{"compound": "trigonal yttrium oxide fluoride", "system": "yttrium vacancy defect (v(Y))", "method": "r²SCAN with HSE06 band edges", "PL band width W(300 K) for electron capture by the -2 state [eV]": 0.69}
{"compound": "Er₂HfS₅", "space_group": "Pnma, no. 62", "system": "hafnium vacancy defect (v(Hf))", "method": "r²SCAN with HSE06 band edges", "remark": "further charges may be stable", "spectral width of the emission at T = 300 K (h⁺ capture, initial q = -4) [eV]": 0.27}
{"compound": "ZnBe2S3", "space_group": "Fdd2", "system": "S on Zn's site", "method": "r²SCAN with HSE06 band edges", "spectral width of the emission at T = 300 K (h⁺ capture, initial q = -1) [eV]": 0.62}
{"compound": "Mg₂SiSe₄", "space_group": "Pnma, no. 62", "system": "fluorine-for-selenium substitution (F(Se)), site 4c at 0.41 0.25 0.26", "method": "r²SCAN with HSE06 band edges", "spectral width of the emission at T = 300 K (h⁺ capture, initial q = -1) [eV]": 0.48}
{"compound": "LiNbO3-type ZnSnO3", "space_group": "R3c", "system": "Zn vacancy", "method": "r²SCAN with HSE06 band edges", "remark": "further charges may be stable", "PL band width W(300 K) for electron capture by the -1 state [eV]": 0.60}
{"compound": "beta-dimagnesium silicate", "system": "silicon-on-magnesium antisite (Si(Mg)), site 8g at 0.25 0.63 0.25", "method": "r²SCAN with HSE06 band edges", "remark": "further charges may be stable", "spectral width of the emission at T = 300 K (h⁺ capture, initial q = 0) [eV]": 0.87}
{"compound": "RbTmO2", "space_group": "R-3m", "system": "Rb vacancy", "method": "r²SCAN with HSE06 band edges", "remark": "further charges may be stable", "PL band width W(300 K) for electron capture by the 0 state [eV]": 0.57}
{"compound": "Ga₄GeSb₂Te", "space_group": "I4̄2m, no. 121", "system": "fluorine-for-tellurium substitution (F(Te))", "method": "r²SCAN+rVV10 with HSE06 band edges", "spectral width of the emission at T = 300 K (h⁺ capture, initial q = 0) [eV]": 0.28}
{"compound": "2H-WS2", "space_group": "P63/mmc", "system": "interstitial Fe", "method": "HSE06 hybrid DFT", "spectral width of the emission at T = 300 K (h⁺ capture, initial q = 0) [eV]": 0.24}
{"compound": "monoclinic CaGe₂O₅", "system": "germanium vacancy defect (v(Ge)), site 4e at 0 0.69 0.25", "method": "r²SCAN with HSE06 band edges", "remark": "further charges may be stable", "PL band width W(300 K) for electron capture by the +1 state [eV]": 0.75}
{"compound": "ordered In₀.₂₅Al₀.₇₅As", "space_group": "P4̄3m, no. 215", "system": "arsenic vacancy defect (v(As))", "method": "DD-RSH-CAM", "spectral width of the emission at T = 300 K (h⁺ capture, initial q = 0) [eV]": 0.35}
{"compound": "ordered SrSe₀.₇₅S₀.₂₅", "space_group": "P4/mmm, no. 123", "system": "chromium-for-strontium substitution (Cr(Sr)), site 2h at 0.5 0.5 0.25", "method": "r²SCAN+rVV10 with HSE06 band edges", "PL band width W(300 K) for electron capture by the +1 state [eV]": 0.47}
{"compound": "zinc orthosilicate-II", "system": "zinc self-interstitial (Znᵢ)", "method": "r²SCAN with HSE06 band edges", "remark": "further charges may be stable", "spectral width of the emission at T = 300 K (h⁺ capture, initial q = +1) [eV]": 0.68}
{"compound": "LuGG garnet", "system": "gallium-on-lutetium antisite (Ga(Lu))", "method": "r²SCAN with HSE06 band edges", "remark": "further charges may be stable", "PL band width W(300 K) for electron capture by the +1 state [eV]": 0.66}
{"compound": "Zn₂BeO₃", "space_group": "Imm2, no. 44", "system": "lithium-for-zinc substitution (Li(Zn))", "method": "r²SCAN with HSE06 band edges", "remark": "further charges may be stable", "PL band width W(300 K) for electron capture by the 0 state [eV]": 0.69}
{"compound": "LiTiF₅", "space_group": "C2/c, no. 15", "system": "lithium self-interstitial (Liᵢ)", "method": "r²SCAN with HSE06 band edges", "remark": "further charges may be stable; Its formation energy is below zero at every Fermi level, so either the crystal takes up this defect in bulk, or a competing phase that would limit it isn't listed", "spectral width of the emission at T = 300 K (h⁺ capture, initial q = 0) [eV]": 0.82}
{"compound": "YAgSe₂", "space_group": "P2₁2₁2₁, no. 19", "system": "zirconium-for-yttrium substitution (Zr(Y))", "method": "r²SCAN with HSE06 band edges", "spectral width of the emission at T = 300 K (h⁺ capture, initial q = 0) [eV]": 0.27}
{"compound": "Na₂BeSiO₄", "space_group": "P2₁/c, no. 14", "system": "aluminum-for-silicon substitution (Al(Si))", "method": "r²SCAN with HSE06 band edges", "remark": "further charges may be stable", "PL band width W(300 K) for electron capture by the 0 state [eV]": 0.67}
{"compound": "Be2GeSiAs4", "space_group": "I-4", "system": "Ge vacancy", "method": "r²SCAN with HSE06 band edges", "PL band width W(300 K) for electron capture by the +1 state [eV]": 0.34}
{"compound": "SiB₃ (triboron silicide)", "space_group": "Imma, no. 74", "system": "carbon-for-silicon substitution (C(Si)), site 8i at 0.23 0.25 0.56", "method": "r²SCAN with HSE06 band edges", "spectral width of the emission at T = 300 K (h⁺ capture, initial q = -1) [eV]": 0.37}
{"compound": "ordered Hf₀.₅Zr₀.₅O₂", "space_group": "Cmmm, no. 65", "system": "tantalum-for-zirconium substitution (Ta(Zr))", "method": "HSE06 hybrid DFT", "spectral width of the emission at T = 300 K (h⁺ capture, initial q = 0) [eV]": 0.76}
{"compound": "Hf₃SiO₈", "space_group": "I4̄2m, no. 121", "system": "chlorine-for-oxygen substitution (Cl(O)), site 8i at 0.2 0.2 0.42", "method": "r²SCAN with HSE06 band edges", "remark": "further charges may be stable", "spectral width of the emission at T = 300 K (h⁺ capture, initial q = 0) [eV]": 0.61}
{"compound": "Li4GeO4", "space_group": "Cmcm", "system": "N on O's site, site 8f at 0 0.2 0.51", "method": "r²SCAN with HSE06 band edges", "spectral width of the emission at T = 300 K (h⁺ capture, initial q = -1) [eV]": 0.73}
{"compound": "Sn(IO₃)₄ (stannic iodate)", "space_group": "P1̄, no. 2", "system": "lithium at an interstitial site (Liᵢ)", "method": "r²SCAN+rVV10 with HSE06 band edges", "remark": "further charges may be stable", "spectral width of the emission at T = 300 K (h⁺ capture, initial q = 0) [eV]": 0.74}
{"compound": "Ca₂TiO₄", "space_group": "Pnma, no. 62", "system": "lithium-for-calcium substitution (Li(Ca)), site 4a at 0 0 0", "method": "r²SCAN with HSE06 band edges", "remark": "further charges may be stable", "PL band width W(300 K) for electron capture by the 0 state [eV]": 0.64}
{"compound": "Ac2Cs2Se6Zr", "space_group": "C2/m", "system": "thulium incorporated on the actinium sublattice", "method": "r²SCAN+rVV10 with HSE06 band edges", "PL band width W(300 K) for electron capture by the +1 state [eV]": 0.53}
{"compound": "PbZrO3", "space_group": "Pbam", "system": "N on O's site, site 4f at 0 0.5 0.27", "method": "r²SCAN with HSE06 band edges", "PL band width W(300 K) for electron capture by the 0 state [eV]": 0.55}
{"compound": "columbite-type zinc metavanadate", "system": "oxygen self-interstitial (Oᵢ)", "method": "r²SCAN with HSE06 band edges", "remark": "further charges may be stable", "PL band width W(300 K) for electron capture by the +1 state [eV]": 0.66}
{"compound": "Sm(IO₃)₃ (samarium(III) iodate)", "space_group": "P2₁/c, no. 14", "system": "sulfur-for-oxygen substitution (S(O)), site 4e at 0.36 0.66 0.05", "method": "r²SCAN with HSE06 band edges", "remark": "further charges may be stable", "PL band width W(300 K) for electron capture by the +1 state [eV]": 0.58}
{"compound": "Ba₄MgSi₂N₆", "space_group": "Fddd, no. 70", "system": "barium vacancy defect (v(Ba)), site 16g at 0.12 0.12 0.47", "method": "r²SCAN with HSE06 band edges", "remark": "further charges may be stable", "PL band width W(300 K) for electron capture by the -1 state [eV]": 0.51}
{"compound": "Bi₆MgO₈(SO₄)₂", "space_group": "C2, no. 5", "system": "oxygen vacancy defect (v(O)), site 2b at 0 0.28 0.5", "method": "r²SCAN with HSE06 band edges", "remark": "further charges may be stable", "spectral width of the emission at T = 300 K (h⁺ capture, initial q = 0) [eV]": 0.58}
{"compound": "Na₂BeB₂O₅", "space_group": "C2/c, no. 15", "system": "nitrogen-for-oxygen substitution (N(O)), site 4e at 0 0.43 0.25", "method": "r²SCAN with HSE06 band edges", "PL band width W(300 K) for electron capture by the 0 state [eV]": 1.00}